Task: estimate the RPBE ΔSCF on r2SCAN+rVV10 geometries result for a surface Ru atom (bonded to O and 9 Ru, and to O of the adsorbate; 1.1 Å below the adsorbate-free surface's top heavy atom; one of 4 alike) beside reacted O2 (split into 2 × O (on Ru)) on O-precovered Ru(0001) (0.25 ML, hcp sites, 2×2) (at a coverage of 0.99/nm²) (remark: other products may be lower).
Answer: Ru 3d5/2 BE (vs. EF, one-point calibration to experiment) 280.32 eV and Ru 3d5/2 binding energy shift relative to the substrate peak 0.32 eV